DFT results

gas-phase dissociative ionization e⁻ + GeHMe2Cl → GeMe2Cl⁺ + H + 2 e⁻
functional: r2SCAN-D4//ωB97X-D3(BJ)
remark: not checked against measurements
thermochemical threshold energy at 0 K: 10.39 eV

the reaction Ti(NH)F* → TiNF* + H* on N/Ti-terminated TiN(100)
functional: r2SCAN+rVV10//rev-vdW-DF2
remark: the same calculation in rev-vdW-DF2 missed its lab check; the barrier may be too low, as DFT didn't follow the whole path
activation barrier from the adsorbed reactant: 1.02 eV

gaseous AlMe2Et, name: ethyldimethylaluminium
functional: binary-encounter-Bethe (BEB) theory on Hartree-Fock orbitals with an ωB97M-V threshold
remark: not checked against measurements
total electron-impact ionization cross section at 10 eV: 0.124 Å²
total electron-impact ionization cross section at 12 eV: 0.641 Å²
total electron-impact ionization cross section at 15 eV: 1.99 Å²
total electron-impact ionization cross section at 20 eV: 5.65 Å²
total electron-impact ionization cross section at 30 eV: 10.6 Å²
total electron-impact ionization cross section at 50 eV: 14.3 Å²

Si(110) covered by a monolayer of hydrogen (one atom bound to each uppermost Si), reaction Si-H* + SiH3Me → Si-SiH2Me* + H2 (SiH3Me = methylsilane), 1.25 nm² cell
functional: optB88-vdW//r2SCAN+rVV10
remark: r2SCAN+rVV10 missed its lab check on barriers; a lower path may exist
activation barrier (from the adsorbed state): 2.51 eV
transition-state energy (relative to the separated reactants): 2.23 eV

amorphous InGaZnO4 (a-InGaZnO4), O atom (bonded to 1 In, 2 Ga and 1 Zn at 1.92 to 2.15 Å), defect-free, quenched sample 5
functional: r2SCAN with semicore states
remark: such values missed their lab check; a learned potential made the glass
quadrupole coupling C_Q of ¹⁷O: 1.44 MHz

pristine W(110), reaction MoO2Cl2 → MoO2Cl* + Cl* at a full inhibitor layer of dichlorodimethylsilane (bound by SiMe2Cl2 → SiC2H6* + 2 Cl*; 2.0 per nm²), less one molecule per cell,, 1.48 nm² cell
functional: r2SCAN+rVV10
remark: not checked against measurements
reaction energy (from the separated reactants to the adsorbed products): -4.54 eV

hydrolysis of the Si–O bond of Si(CH3)(OH)2-OSiH3 (a low-k organosilicate cluster model) in aqueous solution, 3 further explicit waters, in pure water, associative path
functional: ωB97M-V/SMD//B3LYP-D4
remark: this method missed its lab check; the change with temperature is unreliable
Gibbs energy barrier at 80 °C (largest rise from the reactants or any minimum reached first): 119.3 kJ/mol
log10 of the Eyring rate per bond in s⁻¹ (80 °C, in pure water): -4.8
Gibbs energy barrier at 160 °C (largest rise from the reactants or any minimum reached first): 134.9 kJ/mol
log10 of the Eyring rate per bond in s⁻¹ (160 °C, in pure water): -3.3

vacant O site near the junction of Al2O3 with the (001) surface of Si, 0.2 Å into the amorphous Al2O3 from interface 1, the upper (001) face of Si against Al2O3
functional: TASK
remark: one site in one model; shallow levels aren't counted
stable charge across the gap of Si: 0.00 e